Formula & Symmetry & System & Functional & Remark & Result \\
\hline
cubic Li$_{3}$O$_{12}$SrTa$_{4}$ & No. 204 & Au substituting for Li (AuLi), 1 out of 6 & r2SCAN+D3(BJ)-ATM & - & substitution energy 5.5 eV \\
monoclinic BaBiLaNiO$_{6}$ & No. 8 & neutral Bi-on-La antisite (BiLa), 40-atom simulation cell & DFT-r2SCAN & - & average outward displacement of the defect's nearest neighbors 0.031 angstrom; largest host-atom relaxation distance 0.506 angstrom \\
tetragonal ordered Zr$_{0.5}$Ti$_{0.5}$Pd$_{7}$ & No. 123 & - & DFT-r2SCAN & - & lattice constant a 5.559 angstrom; unit-cell edge length c 7.872 angstrom \\
CdZn3S3Se & P3m1 & Hg substituting for Cd (next to 4 S), 1 in 8 & r2SCAN+D3(BJ)-ATM & - & calculated largest spacing between adjacent energy levels near the Fermi level 1.203 eV; calculated HOMO-LUMO energy gap ΔE$_{HL}$ 1.203 eV \\
tetragonal ordered W$_{0.5}$Mo$_{1.5}$N & No. 115 & neutral vacancy on the Mo sublattice (VMo) (site 2 of 3), 24 atoms per supercell, pure elements as reference & r2SCAN+SOC & doubtful: it includes the strain energy of another functional's geometry & E$_{form}$ 1.2 eV \\
hexagonal tungsten silicide & - & - & r2SCAN+SOC & - & calculated HOMO-LUMO energy gap ΔE$_{HL}$ 0.106 eV \\
CsRbLi2Cd2Te4 & C222 & - & DFT-HSE06 & - & bulk modulus 18 GPa \\
rhombohedral NaO$_{6}$RuSr$_{3}$ & No. 167 & - & r2SCAN+D3(BJ) & not the ground state & largest single-site spin moment (m$_{max}$) 1.773 μB \\
tetragonal Cu$_{2}$Hf(1 1 0) surface & No. 139 & 6.9 Å thick film & DFT (LDA) & - & near-Fermi-level density of states (DOS, window half-width ≈ 0.2 eV) 0.540 states/eV per atom \\
Mg2RuGa & P63/mmc & (10-10) surface, 7.5 Å film & DFT-PBEsol & - & surface energy 1.6 J/m^2 \\
trigonal Pt$_{3}$S$_{8}$V & No. 164 & Ta substituting for Pt (Ta$_{Pt}$) (site 1 of 2), 1 out of 9 & MACE-MPA-0 (machine-learned potential) & doubtful: it includes the strain energy of another functional's geometry & substitution energy -1.6 eV \\
orthorhombic Au$_{4}$Hf & No. 69 & - & SOGGA & - & atomic volume 17 Å³/atom \\
orthorhombic NaAlF$_{4}$ (sodium aluminum tetrafluoride) & No. 63 & (1 1 0) facet, 10.6 Å thick film & vdW-DF2 & - & conduction band minimum below the vacuum level 2.6 eV \\
H$_{2}$S$_{2}$SeTh$_{2}$ & - & Te substituting for Se (TeSe) in a sheet, 1 out of 4 & r2SCAN+D4 & - & substitution energy 1.1 eV \\
Cu2Au7 & P-31m & - & EAM (force field) & - & bulk modulus 162 GPa \\
trigonal In$_{3}$Pt$_{2}$ & No. 164 & Cu substituting for In (CuIn) (6-fold site), 1 out of 18 & HISS & - & near-Fermi-level density of states (DOS, window half-width ≈ 0.4 eV) 0.200 states/eV per atom \\
ordered InGaS$_{1.5}$Te$_{1.5}$ & - & P substituting for S (PS) (site 1 of 3) in a sheet, 1 out of 6 & DFT-HSE06 & - & calculated largest spacing between adjacent energy levels near the Fermi level 0.549 eV; calculated HOMO-LUMO energy gap ΔE$_{HL}$ 0.000 eV \\
tetragonal Al$_{5}$Ni$_{3}$Pt$_{2}$(1 1 0) surface & No. 123 & 8.3 Å thick film & DFT-r2SCAN & - & near-Fermi-level density of states (DOS, window half-width ≈ 0.2 eV) 0.446 states/eV per atom \\
L12 GeNi$_{3}$ & - & In substituting for Ge (InGe), 1 out of 8 & DFT-HSE06 & - & near-Fermi-level density of states (DOS, window half-width ≈ 0.4 eV) 0.517 states/eV per atom \\
monoclinic As$_{3}$Ga$_{6}$NP$_{2}$ & No. 5 & neutral vacancy on the As sublattice (VAs) (site 3 of 3), 36 atoms per supercell, pure elements as reference & DFT-HSE06 & doubtful: it includes the strain energy of another functional's geometry & E$_{form}$ 3.1 eV \\
La2InGa & P4/mmm & - & optB88-vdW & - & near-Fermi-level density of states (DOS, window half-width ≈ 0.2 eV) 0.607 states/eV per atom; mean Fermi velocity ⟨v$_{F}$⟩ 3.161 10⁵ m/s \\
monoclinic CMo$_{3}$N$_{5}$NbW$_{2}$ & No. 6 & - & DFT (LDA) & - & near-Fermi-level density of states (DOS, window half-width ≈ 0.4 eV) 0.423 states/eV per atom \\
β-YDS & No. 12 & - & MN15 & - & calculated largest spacing between adjacent energy levels near the Fermi level 7.939 eV; calculated HOMO-LUMO energy gap ΔE$_{HL}$ 7.939 eV \\
tetragonal CaGa$_{4}$(1 0 0) surface & No. 139 & 13.0 Å thick film & DFT-PBEsol & - & WF 3.9 eV \\